With r²SCAN on HSE06 geometries, we obtain for a F-on-O substitution next to a F-on-O substitution in theta-Al$_{2}$O$_{3}$ (charge +1, spin 1/2, on the O site with 3 Al at a mean 1.83 Å and the O site with 3 Al at a mean 1.79 Å, about C1 symmetry, nucleus: O with 3 Al at 1.75 to 1.86 Å, 3.39 Å from the atom with the most spin) (remark: this charge is never the stable one) a ¹⁷O NQCC of 2.92 MHz and a net spin within the atom's Voronoi cell of 0.057 electrons.

With r²SCAN on HSE06 geometries, we obtain for an Y-on-Hf substitution next to a Ta-on-Hf substitution in ferroelectric orthorhombic HfO$_{2}$ (charge -1, spin 1/2, about C1 symmetry, nucleus: O with 3 Hf at 2.13 to 2.25 Å and 1 Ta at 2.14 Å, 2.14 Å from the atom with the most spin) (remark: the electron may be partly the host's own; the sign means little, as η is near 1) a ¹⁷O NQCC of 1.03 MHz.